Computed values

Within RPBE + transition-state theory with r²SCAN vibrations, monoclinic AuAl [P21/m] (0.2 at.% excess Au, monoclinic angle β = 92°) (remark: the same calculation in r2SCAN missed its lab check on diffusion in compounds; a lower path may exist) is found to have an activation energy for net-transport (not tracer) diffusion of Au along the b axis at 300 °C of 0.54 eV, a log₁₀(D_b / cm² s⁻¹) for net Au transport at 100 °C (non-tracer) of -14.4, a log₁₀(D_b / cm² s⁻¹) for net Au transport at 300 °C (non-tracer) of -11.6 and a log₁₀(D_b / cm² s⁻¹) for net Au transport at 400 °C (non-tracer) of -11.0.